Formula  Symmetry  System  Functional  Remark  Result
one Se atom on free-standing graphene with a 21.8° tilt boundary of pentagons and heptagons  -  -  HSE06-D3(BJ) on r2SCAN+rVV10 geometries  r2SCAN+rVV10 missed the one such barrier measured; bonds of the sheet break open; partly strain, at r2SCAN+rVV10's lattice constant  transition-state energy ETS for penetration (isolated-atom reference) 6.50 eV
the product complex of the gas-phase ligand exchange Ta(CH3)2I3 + Al(CH3)3 → Ta(CH3)3I2 + Al(CH3)2I  -  singlet  ωB97M-V//ωB97X-D3(BJ)  not checked against measurements  enthalpy at 298 K with respect to the infinitely separated reactants -78.8 kJ/mol
gaseous SiH2Ph  -  name: dihydrido(phenyl)silicon  binary-encounter-Bethe (BEB) theory on G0W0 levels//ωB97X-D3(BJ)  not checked against measurements  Maxwellian electron-impact ionization rate coefficient at Te = 2 eV 8.4e-16 m³/s; Maxwellian electron-impact ionization rate coefficient at Te = 3 eV 5.5e-15 m³/s; Maxwellian electron-impact ionization rate coefficient at Te = 5 eV 3e-14 m³/s; Maxwellian electron-impact ionization rate coefficient at Te = 10 eV 1.4e-13 m³/s
uncovered (0001) face of ruthenium  -  surface Ru atom (bonded to H and 9 Ru, and to 2 C of the adsorbate; 0.1 Å above the adsorbate-free surface's top heavy atom) beside intact adsorbed Ru(acac)3, coverage = 0.63/nm2  r2SCAN on r2SCAN+rVV10 geometries  partly dissociated, with a bond stretched by over 18%  atoms-in-molecules (AIM) charge on Ru in the ground state 0.01 e; QTAIM charge of Ru in the presence of the core hole, including the hole's charge -0.26 e
initially bare amorphous InGaZnO4, then modified (O replaced by 2 F: 0.9 per nm²)  -  recoil ejection of F from the surface, kick along the outward normal to the F atom, which has 1 F-In and 1 F-Ga bonds to the surface and is outermost, 1.16 nm² cell at 0 K, one trajectory after a recoil of 6.613 eV  r2SCAN molecular dynamics  a learned potential made the glass  increase in potential energy at t = 6.74 fs 0.99 eV; increase in potential energy at t = 14.35 fs 2.49 eV; increase in potential energy at t = 21.78 fs 3.50 eV; increase in potential energy at t = 32.32 fs 4.34 eV; increase in potential energy at t = 44.68 fs 4.77 eV; increase in potential energy at t = 58.57 fs 4.98 eV
amorphous Ga-Zn oxide (Ga:Zn = 5:1)  -  Ga atom (bonded to 4 O; 2.91 Å from the defect) at interstitial H (charge -1; as H on metal; nearest metals Zn at 1.7 Å, Ga at 1.7 Å, Zn at 2.5 Å, Ga at 2.9 Å and Ga at 3.1 Å)  LAK on r2SCAN geometries  such values missed their lab check; a learned potential made the glass; usually not the lowest form at this charge  gallium-71 quadrupolar coupling C_Q -18.4 MHz
bare α-Al2O3 (1-102) substrate  -  S atom (in C2H5S; bonded to C, and to Al of the surface; accepting an H bond from O) of reacted EtSH (split into C2H5S (on Al) and H (on O)), coverage = 0.82/nm2  r2SCAN on r2SCAN+rVV10 geometries  other products may be lower  atoms-in-molecules (AIM) charge on S in the ground state -0.74 e; QTAIM charge of S in the presence of the core hole, including the hole's charge -0.38 e; Bader electrons gained by the adsorbate upon core-hole creation (overestimates the charge transfer) 0.22
a-La2O3  -  reaction La-O + H2O → La-OH + H-O of one molecule with one La-O bond, at one 2.45 Å bond picked for a low transition state, with the attacked La bonded to 6 O, and the leaving O to 4 La at angles of 91°, 102° and 152° to the bond, with the molecule beside it, before it reacts  r2SCAN+rVV10  a learned potential made the glass; other bonds change too  d(La–O) between the attacked and leaving atoms 2.54 Å; distance between the attacked La and the O of the molecule 2.87 Å; O(molecule)–H(transferred) distance 1.01 Å; r(leaving O···transferred H) 1.68 Å
single H adatom on bare α-quartz SiO2(0001), closed by siloxane bridges  -  -  PBEsol  the same calculation in r2SCAN+rVV10 missed its lab check on barriers; the search for paths was incomplete  adatom migration barrier for hopping in the most favourable direction 0.002 eV
H at the Σ11 (332)[1-10] symmetric tilt grain boundary in fcc Cu  -  one solute atom per 1.20 nm²  PBEsol  only its sign in r2SCAN was checked against measurements  change in ideal work of separation per segregant atom, Rice-Wang thermodynamic model, segregant at its most favourable site on either fracture surface (negative if embrittling) -0.61 eV
Li-Ir compound LiIr3  Imm2, #44  -  r2SCAN  not checked against measurements  ħ²ω_p² (Drude, E ∥ a) 61.5 eV²; squared Drude plasma frequency (ħω_p)² along b 23.3 eV²; ħ²ω_p² (Drude, E ∥ c) 32.7 eV²
O vacancy with added F near the Al2SiO5/GaN(0001) interface  -  1.1 Å from the N-face GaN (000-1) interface (interface 2) into the amorphous Al2SiO5  HSE06  one site in one model  integrated spin density in charge state +1 0.00 Bohr magnetons; shortest bond distance from the F atom, to a neighbouring Al, charge state +1 1.898 Å; Q(F) from IAO analysis, charge state +1 -0.46 e
uncovered (110) face of molybdenum  -  band of the Mo-N stretch of NH2 bonded to Mo and N (mixed with the skeletal bend at NH bonded to two Mo and N; antisymmetric Mo-N stretch of NH bonded to two Mo and N; one mode per cell) at the reacting site after the step N2H4 → NHNH2* + H* (N2H4 dissociates at a bond to H), supercell cross-section 1.1 nm²  r2SCAN+rVV10  not checked against measurements; the product may have lower forms  out-of-plane IR intensity per cell 0.2 km/mol
Pt(CO) adsorbed on Si-terminated PtSi(011) (axes b < a < c) with 15.8 Si per nm² adsorbed beforehand  -  cell cross-section 1.58 nm^2  optB88-vdW//rev-vdW-DF2  the same calculation in rev-vdW-DF2 missed its lab check on clean surfaces; the surface itself rearranges; the search may have missed a lower arrangement of the layer  formation energy (reference phases: Pt(s), CH4(g), H2O(g), H2(g)) 0.20 eV; change in E_ads with respect to the pristine surface (positive = less strongly bound) -0.92 eV
ligand substitution in aqueous medium according to [Cu(H2O)4]⁺ + C9H6NO⁻ → [Cu(C9H6NO)(H2O)] + 3 H2O  -  ligand, in any protonation state: 8-hydroxyquinolinate  ωB97M-V/SMD//B3LYP-D4 with 12 explicit outer waters  this method missed its lab check; the method's mean absolute error on like measurements is 2.5 log units  log10 K_assoc at T = 25 °C 7.7; ΔG°_rxn(25 °C) -44.0 kJ/mol
elementary step acac* + N2H4* -> Hacac* + NH2NH* on the Ir(100) surface  -  Hacac: acetylacetone (enol), acac: acetylacetonate  RPBE//rev-vdW-DF2  the barrier may be too low, as DFT didn't follow the whole path  energy barrier measured from the isolated adsorbed reactants 0.69 eV